| Compound | Space group | System | Functional | Remark | Result |
|---|---|---|---|---|---|
| Y8P3Se4S | R-3m | neutral Se interstitial, 32-atom cell | DFT-r2SCAN | - | density of states N(E) averaged over approximately E$_{F}$ ± 0.4 eV 0.310 states/eV per atom |
| RhV$_{3}$Ta$_{4}$ | P4/mmm, No. 123 | Mo$_{Ta}$ defect, 1 in 16 | DFT-PBEsol | - | density of states N(E) averaged over approximately E$_{F}$ ± 0.4 eV 1.030 states/eV per atom |
| In$_{3}$Ir | Pnma, No. 62 | - | r2SCAN+D3(BJ)-ATM | - | density of states N(E) averaged over approximately E$_{F}$ ± 0.4 eV 0.355 states/eV per atom |
| Al$_{4}$NiPtIr$_{2}$ | P4mm, No. 99 | Va$_{Al}^{×}$ defect (next to 6 Al, 4 Ir and 4 Pt), 32-atom cell | DFT (LDA) | - | density of states N(E) averaged over approximately E$_{F}$ ± 0.4 eV 0.329 states/eV per atom |
| Pd$_{4}$CaSr$_{2}$Sb$_{3}$ | C222, No. 21 | In$_{Pd}$ defect (site 2 of 3), 1 in 12 | r2SCAN-L | - | density of states N(E) averaged over approximately E$_{F}$ ± 0.4 eV 0.414 states/eV per atom |
| Sc2MnPd9 | P4/mmm | - | WC | - | density of states N(E) averaged over approximately E$_{F}$ ± 0.4 eV 0.756 states/eV per atom; spin polarization around the Fermi energy 3.38 %; highest spin magnetic moment among all atomic sites 3.909 μ_B |
| Ga$_{2}$In$_{4}$N$_{5}$As | P1, No. 1 | Ga$_{i}^{×}$ defect, 24-atom cell | rev-vdW-DF2 | doubtful: a label or description may not fit the structure that was computed | density of states N(E) averaged over approximately E$_{F}$ ± 0.4 eV 0.163 states/eV per atom |
| tetragonal YC$_{2}$ | - | Nb$_{Y}$ defect, 1 in 8 | r2SCAN+D3(BJ) | - | density of states N(E) averaged over approximately E$_{F}$ ± 0.4 eV 0.258 states/eV per atom |
| CoAl$_{7}$Pd$_{4}$ | Fd$\bar{3}$m, No. 227 | far pair | DFT-r2SCAN | doubtful | density of states N(E) averaged over approximately E$_{F}$ ± 0.4 eV 0.373 states/eV per atom; spin polarization around the Fermi energy -8.28 %; total spin moment per cell 3.652 μ_B; energy of the pair relative to the two isolated defects -0.211 eV |
| Pt$_{5}$S$_{5}$Se$_{4}$Te | P3m1, No. 156 | S$_{Pt}^{×}$ defect (site 1 of 5), 45-atom cell | GFN1-xTB (tight binding) | - | density of states N(E) averaged over approximately E$_{F}$ ± 0.4 eV 0.256 states/eV per atom |
| Sc5SbTe5 | P-1 | - | rMS-RPBEl | - | density of states N(E) averaged over approximately E$_{F}$ ± 0.4 eV 0.406 states/eV per atom |
| Sc$_{6}$GeAs$_{2}$Te$_{3}$ | P$\bar{1}$, No. 2 | As$_{Te}^{×}$ defect (site 2 of 2), 36-atom cell | optB88-vdW | - | density of states N(E) averaged over approximately E$_{F}$ ± 0.4 eV 0.383 states/eV per atom |